Computed values

Within r²SCAN+rVV10, a neutral nickel vacancy in HfNi2B2 (I4/mmm, no. 139) (25-atom cell, chemical potentials of the pure elements) is found to have a formation energy of 2.58 eV. A neutral La interstitial in La2PoH4 (R-3m) (49-atom cell, from the pure elements) was studied in HSE06 (remark: doubtful: it includes the strain energy of another functional's geometry), where its formation energy equals 4.32 eV. Within r2SCAN, a neutral indium vacancy in Ca3Pd2In3Ge (P31m, no. 157) (27-atom cell, chemical potentials of the pure elements) is found to have a formation energy of 1.37 eV. A neutral tungsten vacancy (site 1 of 2) in ordered Ta0.5Nb0.5WCo6 (P3m1, no. 156) (48-atom cell, chemical potentials of the pure elements) was studied in r2SCAN (remark: doubtful: the cells may be in different spin or electronic states, so their differences needn't come from the stated change), where its formation energy equals 1.55 eV. Within PBEsol, a neutral magnesium vacancy in Sr2MgCu3As4 (P-4m2, no. 115) (40-atom cell, chemical potentials of the pure elements) is found to have a formation energy of 1.62 eV. Within r²SCAN+SOC, a neutral carbon interstitial defect in CsAgCl3 (I4/mmm, no. 139) (40-atom cell, chemical potentials of the pure elements) (remark: doubtful: it includes the strain energy of another functional's geometry) is found to have a formation energy of 3.28 eV. Within PBEsol, a neutral nitrogen vacancy in Ti4AuSbN2 (P-6m2, no. 187) (32-atom cell, chemical potentials of the pure elements) is found to have a formation energy of 4.12 eV. A neutral titanium vacancy (11-fold site) in Ti5Ni4P4 (P-1, no. 2) (26-atom cell, chemical potentials of the pure elements) was studied in HSE06 (remark: doubtful: it includes the strain energy of another functional's geometry), where its formation energy equals 3.48 eV.